According to r²SCAN+rVV10, Ni5AlSe2 (I4/mmm) (remark: metallic, and in good metals electrons carry most of the heat) has a B/G ratio of 1.50, a longitudinal wave velocity of 4.02 km s⁻¹, a transverse elastic wave velocity vt of 2.39 km s⁻¹, a Debye sound velocity vD of 2.65 km s⁻¹, a T_Debye of 324 K and a κ_min of 0.83 W m⁻¹ K⁻¹.
At the r²SCAN level, AgF2MnSe (P4/mmm) (remark: metallic, and in good metals electrons carry most of the heat) shows a B/G ratio of 2.14, a longitudinal wave velocity of 4.57 km s⁻¹, a transverse elastic wave velocity vt of 2.45 km s⁻¹, a Debye sound velocity vD of 2.74 km s⁻¹, a T_Debye of 321 K and a κ_min of 0.82 W m⁻¹ K⁻¹.